PBEsol on HSE06 geometries predicts that the N_{O}-N_{O} complex in periclase (MgO) (charge +1, spin 1/2, about D2h symmetry, nucleus: Mg with 4 O at 1.95 to 2.20 Å and 2 N at 1.97 Å, 1.97 Å from the atom with the most spin, mean of 2 alike) (remark: this charge is never the stable one) has a ²⁵Mg NQCC of 15.5 MHz and a N↑ − N↓ in the atom's Voronoi cell of -0.001 electrons.